DFT results

- Sn2Te5 (space group C2/m, monoclinic): rev-vdW-DF2 volume per atom 34.5 Å³ per atom
- TaPt3(021) surface (space group Pmmn, orthorhombic): r2SCAN+rVV10 work function Φ 5.19 eV
- BeCdGe2P4(211) surface (space group I-42m, tetragonal): DFT (r2SCAN) E_surf 0.85 J/m2
- HgCdTeS (space group Pmc21), neutral Cd vacancy: r2SCAN+rVV10 change in total supercell magnetisation on introducing a vacancy 0.00 μB
- Ca4MgAl2Si3O14 (space group P1, triclinic): DFT (r2SCAN) modulus of rigidity (G) 46 GPa, tensile modulus 121 GPa
- AgCuSe2 (space group C2/m, monoclinic): DFT (r2SCAN) volume per atom 20.7 Å³ per atom
- monoclinic sodium manganese dioxide, neutral vacant Mn site (Va_{Mn}), Mn-rich: r2SCAN+U formation enthalpy 5.66 eV
- rock-salt magnesium sulphide (space group Fm-3m, cubic): DFT (r2SCAN) ρ 2.66 g/cm^3, E_compound − E_competing phases -842 meV atom⁻¹, cohesive energy (E_coh) 4.01 eV atom⁻¹ [measured: density 2.68 g/cm³ (cubic, theoretical density), cohesive energy 185 kcal/mol, or 4.01 eV per atom (six-coordinate structure)]
- SrPd2Si2 (space group I4/mmm, tetragonal): DFT (r2SCAN) volume per atom 18.5 Å³ per atom
- CaNi2Ge2 (space group I4/mmm, tetragonal): DFT (r2SCAN) E_f -0.56 eV atom⁻¹
- Co2Te3O8(111) surface (space group C2/c, monoclinic), on: cation: DFT (r2SCAN) NH3 adsorption energy at a metal or metalloid cation site -1.13 eV
- Ga4SnAs2S(102) surface (space group I-42m, tetragonal): r2SCAN+rVV10 E_vac − E_VBM 5.13 eV